[MACE-MPA-0 (machine-learned potential)] strontium zirconium ruthenium oxide (Sr2ZrRuO6) (I4/m), under biaxial strain of +2.4% in the (001) plane: energy relative to the unstrained cell = 12.20 meV/atom, mean in-plane stress, positive in tension = 5.926 GPa
[r²SCAN] LiCuTi4S8 (F-43m), +2% uniaxial strain along [111], other dimensions held: energy relative to the unstrained cell = 3.058 meV/atom, uniaxial stress, positive in tension = 2.668 GPa
[GGA-PBEsol] Hf4AuAgAl6 (C2/m), +1% biaxial strain in the (001) plane: energy relative to the unstrained cell = 2.893 meV/atom, mean in-plane stress, positive in tension = 2.745 GPa
[MACE-MPA-0 (machine-learned potential)] CoNi3GeSi3 (Pm), +2.4% (001) biaxial strain, out-of-plane dimension fixed: energy relative to the unstrained cell = 15.58 meV/atom, mean in-plane stress, positive in tension = 7.891 GPa
[PBE+D3] cadmium antimonide (CdSb) (Pbca), +1.5% (001) biaxial strain, out-of-plane dimension fixed: energy relative to the unstrained cell = 4.140 meV/atom, mean in-plane stress, positive in tension = 1.442 GPa
[EAM (force field)] Re (P63/mmc), +1% uniaxial deformation along [0001]: energy relative to the unstrained cell = 2.606 meV/atom, uniaxial stress, positive in tension = 5.680 GPa
[GGA-PBEsol] α-WO3 (P4/nmm), under biaxial strain of +0.75% in the (001) plane: energy relative to the unstrained cell = 2.150 meV/atom, mean in-plane stress, positive in tension = 3.574 GPa
[PET-MAD-S 1.6+D3(BJ) (machine-learned potential)] nevskite (BiSe) (P-3m1), +0.8% biaxial strain in the (0001) plane: energy relative to the unstrained cell = 0.672 meV/atom, mean in-plane stress, positive in tension = 0.450 GPa
[SevenNet-0 (machine-learned potential)] titanium germanide (Ti5Ge3) (P63/mcm), +1.5% uniaxial deformation along [0001]: energy relative to the unstrained cell = 1.600 meV/atom, uniaxial stress, positive in tension = 2.072 GPa
[PET-OMAD-S (machine-learned potential)] ordered Ga0.5Al1.5O3 (R3), uniaxial [0001] strain of +4.5%, laterally clamped: energy relative to the unstrained cell = 21.74 meV/atom, uniaxial stress, positive in tension = 17.21 GPa
[PET-OMAD-S (machine-learned potential)] InGaN2 (P3m1), -0.75% biaxial strain in the (0001) plane: energy relative to the unstrained cell = 1.432 meV/atom, mean in-plane stress, positive in tension = -2.298 GPa
[optB86b-vdW] thorium technetium silicide (ThTc2Si2) (I4/mmm), +1.6% (001) biaxial strain, out-of-plane dimension fixed (remark: doubtful): energy relative to the unstrained cell = 9.021 meV/atom